Calculated properties

HfSiO4 (I41/amd), +1.5% uniaxial strain along [001], other dimensions held
functional: DFT (PBEsol)
lowest optical phonon at the zone centre (negative if imaginary): 144.9 cm⁻¹